Simulation summary

orthorhombic In<sub>4</sub>PAs<sub>2</sub>Sb (space group Pmm2), (001) in-plane biaxial strain of +2.4% by PET-OMat-S (machine-learned potential) -> E<sub>strain</sub> 6.818 meV per atom, mean in-plane normal stress in the tension-positive convention 1.478 GPa
orthorhombic AlGaAs<sub>2</sub> (space group Ima2) by PBE -> atomic volume 23.8 Å³/atom
tetragonal Hf<sub>2</sub>CaSrO<sub>6</sub> (space group I-42m), (001) in-plane biaxial strain of -2.4% by PBEsol -> calculated smallest direct gap 4.101 eV
cubic PbTiO3 (space group Pm-3m) by vdW-DF-C09 (remark: doubtful) -> electron effective mass 0.65 m₀
trigonal Ni<sub>3</sub>Fe<sub>2</sub> (space group P-3m1), (0001) in-plane biaxial strain of -1.5% by PET-OMat-S (machine-learned potential) -> E<sub>strain</sub> 4.431 meV per atom, mean in-plane normal stress in the tension-positive convention -1.441 GPa
rhombohedral germanium(II) telluride by PW91 -> calculated smallest direct gap 0.763 eV
cubic barium metastannate by PBEsol -> isotropic shear modulus μ (Hill approximation) 97.42 GPa, VRH Young's modulus 237.7 GPa, elastic stiffness constant C<sub>11</sub> 278.6 GPa, elastic stiffness constant C<sub>12</sub> 73.00 GPa, elastic stiffness constant C<sub>44</sub> 93.99 GPa [measured: shear modulus = 99.9 GPa (cubic, ceramic, 298 K, about 95% dense), Young's modulus = 244 GPa (cubic, ceramic, 298 K, about 95% dense)]
chalcopyrite cadmium silicon diarsenide, (001) in-plane biaxial strain of +4.5% by PET-OMat-S+D3(BJ) (machine-learned potential) -> atomic volume 24.3 Å³/atom
hexagonal zinc germanium dinitride (space group P-6m2) by LDA -> density of states within about 0.2 eV of the Fermi energy 0.364 states/eV per atom, average electron speed at the Fermi level 3.289 10⁵ m/s
orthorhombic InAl<sub>2</sub>N<sub>3</sub> (space group Cmc2<sub>1</sub>), +3% (001) biaxial strain, out-of-plane dimension fixed by HSE06@PBE -> calculated smallest direct gap 2.829 eV
RuNiAl2 (space group P4/mmm), +4.5% shear strain between [100] and [001] by PBEsol -> average nearest-neighbor distance 2.492 angstrom, shortest Ru nearest-neighbour distance 2.511 angstrom, distance from Ru to its farthest first-shell neighbor 2.972 angstrom
cubic InLi<sub>2</sub>La (space group Fm-3m), under 1 GPa by PBE (remark: without LO-TO splitting) -> top zone-centre optical mode 306 cm^-1
cubic strontium titanium trioxide (space group Pm-3m), +1.5% [111] uniaxial strain by SevenNet-l3i5 (machine-learned potential) -> E<sub>strain</sub> 2.085 meV per atom, tension-positive uniaxial stress 3.624 GPa
Hf2AuCuSi4 (space group P-4m2) by PBEsol -> lattice constant a 3.712 angstrom, unit-cell parameter c 9.033 angstrom, mass per unit volume 9.739 g cm⁻³, average nearest-neighbor distance 2.607 angstrom, shortest Hf nearest-neighbour distance 2.720 angstrom, distance from Hf to its farthest first-shell neighbor 3.077 angstrom
trigonal Pb<sub>3</sub>Sn<sub>3</sub>Si<sub>2</sub> (space group P3m1) by PBEsol+SOC -> density of states within about 0.2 eV of the Fermi energy 0.237 states/eV per atom
hexagonal PdFe<sub>2</sub> (space group P-6m2) by PBEsol (remark: doubtful) -> net magnetic moment μ 1.91 Bohr magnetons per atom